Simulation summary

Calculations on Li2Cs2TeSe (P4mm, no. 99) with r2SCAN+rVV10 yield a theoretical direct band gap with SOC of 2.34 eV.
With r2SCAN+rVV10, we obtain for Rb2SeI2Br4 (I4/m, no. 87) a theoretical direct band gap with SOC of 1.53 eV.
Calculations on Ca2PbAlF9 (P-1) with r2SCAN+rVV10 yield a theoretical direct band gap with SOC of 5.73 eV.
Calculations on HfSrSiO5 (C2/c, no. 15) with r2SCAN yield a theoretical direct band gap with SOC of 5.35 eV.
With r2SCAN+rVV10, we obtain for Nb3SeI3Br4 (P3m1, no. 156) a theoretical direct band gap with SOC of 0.82 eV.
With r2SCAN, we obtain for Cs3Pb2C3O9I (C2/m, no. 12) a theoretical direct band gap with SOC of 3.57 eV.
With r2SCAN+rVV10, we obtain for HgRbSbCl6 (P312, no. 149) a theoretical direct band gap with SOC of 2.98 eV.
Calculations on C10H20I8S4 (P-1, no. 2) with r2SCAN+rVV10 yield a theoretical direct band gap with SOC of 2.00 eV.
Calculations on BiPS4 (Ibca) with r2SCAN+rVV10 yield a theoretical direct band gap with SOC of 1.40 eV.
Calculations on Tl2PbI2Cl2 (I4/mmm) with r2SCAN+rVV10 yield a theoretical direct band gap with SOC of 1.71 eV.
With r2SCAN+rVV10, we obtain for SnRb2IBr5 (I4mm, no. 107) a theoretical direct band gap with SOC of 0.94 eV.
Calculations on SnCo4Se8 (F-43m, no. 216) with r2SCAN yield a theoretical direct band gap with SOC of 0.46 eV.
With r2SCAN+rVV10, we obtain for MgSrBaSb2 (Cmc21, no. 36) a theoretical direct band gap with SOC of 0.99 eV.
Calculations on Cu2C4N2H4SI2 (P-1, no. 2) with r2SCAN+rVV10 yield a theoretical direct band gap with SOC of 1.01 eV.
With r2SCAN+rVV10, we obtain for Rb5ICl4 (C2/m, no. 12) a theoretical direct band gap with SOC of 4.25 eV.
Calculations on C2H12BI3N2 (P21/m) with r2SCAN+rVV10 yield a theoretical direct band gap with SOC of 1.35 eV.
Calculations on Pb3Se2Br2 (C2/m, no. 12) with r2SCAN+rVV10 yield a theoretical direct band gap with SOC of 0.92 eV.
With r2SCAN+rVV10, we obtain for K8P2Po (Immm, no. 71) a theoretical direct band gap with SOC of 0.83 eV.
With r2SCAN, we obtain for Sr2SnO9P2 (C2/c, no. 15) a theoretical direct band gap with SOC of 4.44 eV.
Calculations on Pa4Li3KO12 (Im-3, no. 204) with r2SCAN yield a theoretical direct band gap with SOC of 3.07 eV.
Calculations on Ba5Bi2OSe (P4/mmm) with r2SCAN+rVV10 yield a theoretical direct band gap with SOC of 0.25 eV.
With r2SCAN+rVV10, we obtain for InTl2SbBr6 (R3, no. 146) a theoretical direct band gap with SOC of 1.79 eV.
With r2SCAN+rVV10, we obtain for C12H10HgSe2 (P21/c, no. 14) a theoretical direct band gap with SOC of 2.51 eV.
Calculations on Ac2YCs3S6 (C2/m, no. 12) with r2SCAN+rVV10 yield a theoretical direct band gap with SOC of 2.81 eV.
With r2SCAN, we obtain for Th(SeO3)2 (Pna21) a theoretical direct band gap with SOC of 4.52 eV.
With r2SCAN, we obtain for TaTlNa2O4 (I-42m, no. 121) a theoretical direct band gap with SOC of 3.79 eV.
Calculations on PdAgSbO4 (Imma, no. 74) with r2SCAN yield a theoretical direct band gap with SOC of 0.42 eV.
Calculations on PbC2O4 (P-1, no. 2) with r2SCAN+rVV10 yield a theoretical direct band gap with SOC of 3.10 eV.
With r2SCAN+rVV10, we obtain for GeI3Br (Pmn21, no. 31) a theoretical direct band gap with SOC of 1.74 eV.
Calculations on ThBaF6 (P-1, no. 2) with r2SCAN yield a theoretical direct band gap with SOC of 7.24 eV.
With r2SCAN+rVV10, we obtain for Sn2BaTl2Se4 (C2/m, no. 12) a theoretical direct band gap with SOC of 0.76 eV.
With r2SCAN+rVV10, we obtain for C8H6O5Pb (P21/c, no. 14) a theoretical direct band gap with SOC of 3.39 eV.